hybrid DFT (HSE06) run on Si vacancy near the SiO2/Si0.75Ge0.25(001) interface (Si0.75Ge0.25 strained to Si), 2.0-Å depth into Si0.75Ge0.25 relative to interface 2, bonded to 4 Si atoms (remark: one site in one model; one charge is only metastable; a nearby site is lower; a lower state of another sort isn't counted; includes a wider rearrangement of the stack; the carrier is trapped on other atoms nearby; not converged with the cell's size; this method missed its lab check) finished: +2/+1 trap level above the Si0.75Ge0.25 valence band edge = -0.13 eV, E_CBM(Si0.75Ge0.25) − ε(+2/+1) = 1.04 eV, (+2/+1) charge transition level above the VBM of amorphous SiO2 = 4.27 eV, trap depth below the conduction band of amorphous SiO2, +2/+1 transition = 3.21 eV
HISS run on a Ge vacancy near the interface of pseudomorphic Si0.75Ge0.25 on Si(001), 4.9 Å into the Si0.75Ge0.25 from interface 1, at a site bonded to 1 Ge + 3 Si (remark: one site in one model; the same calculation in HSE06 missed its lab check) finished: +1/0 trap level above the Si0.75Ge0.25 valence band edge = 0.10 eV, 0/-1 trap level above the Si0.75Ge0.25 valence band edge = 0.67 eV, -1/-2 trap level above the Si0.75Ge0.25 valence band edge = 1.03 eV
hybrid DFT (HSE06) run on O vacancy with added 2 H near the interface of HfO2/SiO2 on Si0.75Ge0.25(001) strained to Si, distance to interface 1: 0.1 Å, in the a-SiO2 that adjoins the (001)-oriented top surface of Si0.75Ge0.25 there (remark: one site in one model; one charge is only metastable; the passivant doesn't stay bonded at the defect; its depth differs with its charge; this method missed its lab check) finished: +2/0 trap level above the Si0.75Ge0.25 valence band edge = -1.18 eV